{"compound": "mazorite (Ba3(PO4)2)", "method": "r²SCAN", "density ρ [g/cm³]": 5.22, "E_coh [eV/atom]": 5.89, "measured": "density = 5.25 g/cm³"}
{"compound": "CaMg6Ga2", "space_group": "R-3m", "method": "r²SCAN", "volume [Å³/atom]": 24.4}